ordered Si0.25Ge0.75O2 [P1, no. 1] by MACE-MPA-0+D3(BJ) (machine-learned potential) (remark: doubtful) => energy relative to the composition-weighted average of SiO2 and GeO2 in their I-4 forms 7.013 meV/atom